Computed values

## marcasite-type OsP2 [Pnnm]
r2SCAN results
average LTC at 300 K excluding isotope scattering, from r2SCAN Boltzmann transport calculations: 39.80 W/m-K
four-phonon contribution to the total scattering rate of heat-carrying phonons at 300 K (BTE, r2SCAN): 1 %